formula & system & method & remark & length of the shortest adsorbate-to-surface Al-O bond [angstrom] & minimum H-bond length, surface O-H···Cl (H···acceptor distance) [angstrom] & largest Al-Cl bond length change, adsorbed minus free molecule [angstrom] \\
\hline
AlCl3 on non-crystalline SiO2 with 2.1 O–SiMe3 and 2.1 OH per nm² & adsorbed as the whole molecule, 0.69 per square nanometre & r2SCAN+rVV10 & distant slab atoms move, so it may depend on the cell's size; one small patch, and a learned potential made the glass; the surface is metastable, as it has a lower form & 1.85 & 2.18 & 0.061 \\